{"compound": "corundum (aluminum(III) oxide)", "system": "Mg-on-Al substitution complexed with a Si-on-Al substitution (Mg(Al)–Si(Al)), charge -1, spin 1/2, about C1 symmetry, nucleus: Al with 6 O at 1.83 to 2.01 Å, 3.37 Å from the atom with the most spin", "method": "r2SCAN on HSE06 geometries", "remark": "this charge is never the stable one; the isotropic part lacks core polarization", "²⁷Al isotropic hyperfine coupling constant [MHz]": 22.1, "b(²⁷Al) = (A∥ − A_iso)/2 [MHz]": 1.16}
{"compound": "F-covered Si(110) with one adatom bound to each topmost Si", "system": "etch step F2(g) → F (on the site's neighbour Si) + F (on the site's own Si), with the surface's Si-Si parted (the first reaction of F2 near the Si-Si back bond of (*Si)(*SiF)2SiF), lateral cell size: 1.25 nm²", "method": "transition-state theory on rev-vdW-DF2//r2SCAN+rVV10", "remark": "r2SCAN+rVV10 missed its lab check on barriers; another bond may react more easily", "log10(r/s⁻¹) for barrier crossing per vacant site from the gas at 1 Torr and 25 °C": 3.5, "log10(r/s⁻¹) for barrier crossing per vacant site from the gas at 1 Torr and 250 °C": 3.5, "log10(r/s⁻¹) for barrier crossing per vacant site from the gas at 1 Torr and 600 °C": 3.7, "log10 of the elementary-step rate constant in s⁻¹ from the adsorbed state at T = 25 °C": 11.4}
{"compound": "amorphous gallium zinc oxide with an atomic Ga:Zn ratio of 1:1", "system": "O atom (bonded to 2 Ga and 1 Zn; 3.60 Å from the defect) at interstitial H (charge -1; as a hydroxyl; nearest metals Zn at 2.4 Å, Zn at 2.5 Å, Ga at 2.6 Å, Ga at 2.8 Å and Zn at 3.0 Å)", "method": "DFT-r2SCAN", "remark": "not checked against measurements; a learned potential made the glass; metals trap two of the electrons; includes a lasting rearrangement of the glass; without the cell's charged background, about 0.2 eV higher per unit of positive charge; with the core hole its sign may differ", "O 1s binding energy shift in the initial-state approximation, relative to the O mean in the pristine film [eV]": -0.23, "O 1s BE shift (initial state only, same atom, defective minus pristine) [eV]": -0.41}
{"compound": "Si0.5Ge0.5(100) fully covered by OH–Si–Ge–H dimers, with the adsorbates on alternating sides of the row", "system": "etch step (*GeH)(*Si)2Si(OH) + HCl(g) → (*GeH)(*Si)2SiCl + H2O(g) (HCl replacing OH), reactant geometry at Si: r(Si–O) = 1.66, r(Si–Si) = 2.35 and 2.36, r(Si–Ge) = 2.47 Å, scissile bond 1.66 Å, A_cell = 1.22 nm²", "method": "transition-state theory on HSE06-D3(BJ)//r2SCAN+rVV10", "remark": "r2SCAN+rVV10 missed its lab check on barriers; one random arrangement of the alloy", "log10(r/s⁻¹) for barrier crossing per vacant site from the gas at 1 Torr and 25 °C": -5.3, "log10(r/s⁻¹) for barrier crossing per vacant site from the gas at 1 Torr and 250 °C": -2.0, "log10(r/s⁻¹) for barrier crossing per vacant site from the gas at 1 Torr and 600 °C": -0.2, "log10 of the elementary-step rate constant in s⁻¹ from the adsorbed state at T = 25 °C": -2.7, "log10 of the elementary-step rate constant in s⁻¹ from the adsorbed state at T = 250 °C": 3.7, "log10 of the elementary-step rate constant in s⁻¹ from the adsorbed state at T = 600 °C": 7.0}
{"compound": "amorphous Ga2O3", "system": "O atom (bonded to 3 Ga; 2.35 Å from the defect) at an O vacancy with one H 2.6 Å away (charge -1; as H on metal; the missing O was bonded to 4 Ga; the metals nearest to the vacant site are Ga at 1.5 Å, Ga at 1.8 Å, Ga at 2.3 Å, Ga at 2.3 Å and Ga at 3.3 Å)", "method": "DFT-r2SCAN", "remark": "not checked against measurements; a learned potential made the glass; metals trap two of the electrons; without the cell's charged background, about 0.2 eV higher per unit of positive charge; with the core hole its sign may differ", "O 1s binding energy shift in the initial-state approximation, relative to the O mean in the pristine film [eV]": 0.19, "O 1s BE shift (initial state only, same atom, defective minus pristine) [eV]": -0.13}
{"compound": "N/1T-HfS2 monolayer (single adatom)", "method": "HSE06+D3(BJ)//r2SCAN+rVV10", "remark": "not checked against measurements; the adatom is metastable, as it's lower once it enters or rearranges the surface", "Ead, free-atom reference (negative for exothermic adsorption) [eV]": -1.613}
{"compound": "β-Si3N4(0001) with 6.0 NH2 and 6.0 NH per nm²", "system": "etch step (*N)2(*NH)SiF + HF(g) + NH3(g) → (*N)2SiF2···*NH2 + NH3(g) (HF adding across the Si-N back bond (to *NH), with NH3 as the proton's relay), 1.50 nm² cell", "method": "rev-vdW-DF2//r2SCAN+rVV10", "remark": "r2SCAN+rVV10 missed its lab check on barriers", "Ea from the adsorbed state [eV]": 1.54, "ETS relative to the separated reactants [eV]": 0.36, "Ea,reverse relative to an intermediate [eV]": 0.86, "effective activation energy Ea,eff (largest uphill climb from any state to a later one, desorption included) [eV]": 1.54}
{"compound": "In monomer on bare AlN(10-10)", "method": "transition-state theory on PBEsol with r2SCAN+rVV10's prefactor", "remark": "the same calculation in r2SCAN+rVV10 missed its lab check on barriers; only a scale, as the barrier is under 3 kT", "adatom hop rate per path along the easy diffusion direction at 100 °C [s⁻¹]": 1.3e+11, "adatom hop rate per path along the easy diffusion direction at 250 °C [s⁻¹]": 2.7e+11, "adatom hop rate per path along the easy diffusion direction at 400 °C [s⁻¹]": 4e+11}
{"compound": "polar orthorhombic HfO2 (space group 29) with cation-site La at 6.25% and compensating O vacancies on 1.56% of the O sublattice", "system": "(111)-oriented film at +3% biaxial strain, single Hf30La2O63 special quasirandom structure", "method": "r2SCAN+rVV10", "remark": "not checked against measurements", "εr^S (static, mean)": 29.2, "static dielectric constant normal to the film at fixed strain": 26.7, "direction-averaged optical permittivity": 4.67, "ε11^S (static, a = long axis)": 21.8, "strain-clamped static dielectric constant εbb": 29.1, "κ along the polar axis c (static, fixed strain)": 36.6}
{"compound": "cubic magnesium monoxide (MgO)", "space_group": "Fm-3m, no. 225", "system": "Ga-on-Mg substitution complexed with a Ga-on-Mg substitution (Ga(Mg)–Ga(Mg)), charge -1, spin 1/2, about C2h symmetry, nucleus: Mg with 6 O at 2.01 to 2.12 Å, 4.45 Å from the atom with the most spin, mean of 2 alike", "method": "r2SCAN on HSE06 geometries", "remark": "this charge is never the stable one; the isotropic part lacks core polarization", "²⁵Mg Fermi contact term a_iso [MHz]": -2.65, "b(²⁵Mg) = (A∥ − a)/2 [MHz]": -0.26}
{"compound": "SiO2 (amorphous, OH coverage 4.1 nm⁻²)", "system": "reaction O-H* + O-Ga(NMe2)2* → (O)2Ga(NMe2)* + HNMe2 (later ligand exchange; following O-H* + Ga(NMe2)3 → O-Ga(NMe2)2* + HNMe2; the grafted Ga is bonded to one O and one OH of the surface), computational cell spanning 1.45 nm^2", "method": "rev-vdW-DF2//r2SCAN+rVV10", "remark": "not checked against measurements; one patch of a glass that a learned potential made; the starting surface has a lower form", "energy of reaction including desorption of the gaseous product [eV]": 2.08, "ΔE_rxn to the separated products at the best site found [eV]": 0.46, "reaction energy to the bound products, pre-desorption [eV]": -0.17, "desorption energy of the gaseous byproduct [eV]": 2.24}
{"compound": "gaseous PbI2", "system": "name: lead diiodide", "method": "binary-encounter-Bethe (BEB) theory on G0W0 levels//ωB97X-D3(BJ)", "remark": "not checked against measurements; too low, as an outer core shell is left out", "electron-impact total ionization cross section (TICS) at 70 eV [Å²]": 15.8, "electron-impact total ionization cross section (TICS) at 100 eV [Å²]": 14.2, "electron-impact total ionization cross section (TICS) at 200 eV [Å²]": 9.97, "electron-impact total ionization cross section (TICS) at 500 eV [Å²]": 5.34, "electron-impact total ionization cross section (TICS) at 1000 eV [Å²]": 3.11}